* monoclinic Mg2CdHgSeTe3 (Pm, #6): HSE06 E_form -0.77 eV atom⁻¹